Calculated properties

crystal & method & remark & forward activation barrier from the adsorbed reactant [eV] \\
\hline
the reaction MoO2F* → MoOF* + O* on Mo(111) & rev-vdW-DF2 & this method missed its lab check & 1.00 \\
cyclo[C(CHCH)CH(O)CHCHCHCH]* + * → cyclo[C(CHC)CH(O)CHCHCHCH]* + H* over Ru(10$\bar{1}$5) & rev-vdW-DF2 & this method missed its lab check & 0.05 \\